Calculated properties

ZrPtGe(110) surface (space group #216) (t_film = 6.5 Å) was studied in GGA-PBEsol, where its mean distance to the nearest neighbour equals 2.581 Å, its distance between the film's outermost nuclei equals 4.387 Å and its shortest distance between two atoms equals 2.525 Å.

ZrTiV₂Si₈ (space group #21) was studied in r²SCAN, where its density equals 4.633 g/cm³, its mean distance to the nearest neighbour equals 2.511 Å, its lattice constant a equals 8.232 Å, its lattice constant b equals 8.525 Å, its lattice constant c equals 4.757 Å and its mean distance from Ti to its 10 nearest neighbours equals 2.630 Å.

Within r2SCAN+D3(BJ)-ATM, ordered In₀.₈Ga₀.₂P (space group #160) is found to have a volume of 24 Å³/atom.

Within DFT-LDA, Sn substituting for Al in MoAlSi (space group P3212) (1 in 9) is found to have a density of states within about 0.4 eV of the Fermi level of 0.455 states/eV per atom.

Within GGA-PBE, a Zn dopant on an In site in Pt₅InP (space group #123) (substitution level 1/4) is found to have a lattice constant a of 3.976 Å, a lattice constant c of 7.056 Å, a mean distance from the doped site to its 12 nearest neighbours of 2.830 Å and a change in volume per atom of -1.246 %.

Within DFT-LDA, the (11-20) surface of GaAl2PAs2 (space group P3m1) (4.0 Å film) is found to have an ionization energy of 5.8 eV.

Within r2SCAN+D3(BJ), S (space group P3221) is found to have a hole mass (harmonic mean over directions) of 0.884 m_e.

Within GGA-PBE, TaSiC₂ (space group #186) is found to have a density of states within about 0.4 eV of the Fermi level of 0.346 states/eV per atom.

Within GGA-PBEsol, B32 sodium thallide(001) surface (t_film = 17.3 Å) (remark: doubtful: it includes the strain energy of another functional's geometry) is found to have a surface energy of 0.4 J/m2.

rock-salt lithium iodide(001) surface (t_film = 14.8 Å) was studied in DFT-LDA (remark: doubtful: it includes the strain energy of another functional's geometry), where its surface energy equals 0.2 J/m2.

Within GGA-PBE, the (112̄0) facet of carborundum (SiC) (space group #187) (t_film = 6.2 Å) is found to have a mean distance to the nearest neighbour of 1.681 Å, a distance between the film's outermost nuclei of 5.004 Å and a shortest distance between two atoms of 1.361 Å.

Within HSE, a two-dimensional (2D) nanosheet of ordered InSe₀.₅S₀.₅ is found to have an ionization energy of 6.6 eV.